bare Cu(111) slab, reaction HfCp(NMe2)3 → Hf(C5H5)(NMe2)2* + NMe2* (HfCp(NMe2)3 = (cyclopentadienyl)tris(dimethylamido)hafnium) at a full inhibitor layer of (dimethylamino)dimethyl(octyl)silane (bound by SiMe2(nOct)(NMe2) → SiC12H28N* + ½ H2; 1.3 per nm²), 1.48 nm² supercell, gas pressure 10 Pa
functional: transition-state theory on rev-vdW-DF2//r2SCAN+rVV10
remark: not checked against measurements; an unconfirmed saddle; the product can fall back, so it assumes a further step that takes 1 s; with estimated vibrations
log10 of the site-normalized net reaction rate in s⁻¹ at 150 °C, with competing channels neglected: -38.3
log10 of the site-normalized net reaction rate in s⁻¹ at 250 °C, with competing channels neglected: -34.3
log10 of the site-normalized net reaction rate in s⁻¹ at 350 °C, with competing channels neglected: -31.5

a-SiO2 with a surface OH coverage of 4.1 per nm², reaction [C7H17NO2Si]H* + Ru(EtCp)2 → [C7H17NO2Si]Ru(EtCp)* + EtCpH (Ru(EtCp)2 = bis(ethylcyclopentadienyl)ruthenium) at a full inhibitor layer of (3-aminopropyl)triethoxysilane (bound by APTES + H* → SiC7H18NO2* + C2H6O; 1.4 per nm²), 1.45 nm² supercell, gas pressure 10 Pa
functional: transition-state theory on r2SCAN+rVV10
remark: not checked against measurements; an unconfirmed saddle; one patch of a glass that a learned potential made; the slab has a lower form; with estimated vibrations
Arrhenius activation energy at 250 °C, relative to the adsorbed state: 2.58 eV
log10 of the reverse rate constant in s⁻¹ at 250 °C: 10.1
base-10 logarithm of the reactive sticking coefficient, 250 °C: -24.8